First-principles data

Formula	Symmetry	Case	Method	Result
WNb	-	(100)-oriented film, thickness ≈ 10 Å, Ni substituted for the outermost Nb	DFT (PBE)	electronic density of states near the Fermi level (within about 0.2 eV) 1.051 states/eV per atom
InTe-II (001)	-	15.7 Å thick layer	PW91	electronic density of states near the Fermi level (within about 0.2 eV) 0.482 states/eV per atom
PtNiSi2	P4mm	(110) surface, 6.9 Å film	r2SCAN meta-GGA	electronic density of states near the Fermi level (within about 0.2 eV) 0.241 states/eV per atom
hexagonal FeSe	P63/mmc	(10-10) surface, 13.3 Å film	DFT (PBE)	electronic density of states near the Fermi level (within about 0.2 eV) 1.096 states/eV per atom; spin polarisation of the electronic states near the Fermi level -38.33 %; largest local magnetic moment (spin contribution) 2.693 μ_B